According to r²SCAN molecular dynamics, one impact of a neutral 25 eV Ar atom on fluorinated monoclinic HfO2(-111), with 18.3 F per nm² (incident at 55° from the normal, on a line that passes 1.85 Å from F 1.2 Å above the top and 0.91 Å from F 0.9 Å above the top, slab at 0 K) (remark: not checked against measurements; one trajectory, not a mean) has a polar emission angle of reflected argon, measured from the target normal of 53 ° and an angular deflection of the scattered argon from its initial direction of 72 °.
According to r²SCAN molecular dynamics, one impact of a neutral 35 eV Ar atom on rearranged form of amorphous Si3N4 with NH2 and NH (incident along the normal, aimed at a point 0.1 Å from the middle of the widest gap between the top atoms, on a line that passes 1.87 Å from H 2.1 Å below the top and 0.54 Å from N 3.1 Å below the top, slab at 0 K) (remark: not checked against measurements; the slab is thin for this impact; one trajectory, not a mean; a learned potential made the glass) has a polar emission angle of reflected argon, measured from the target normal of 25 ° and an angular deflection of the scattered argon from its initial direction of 155 °.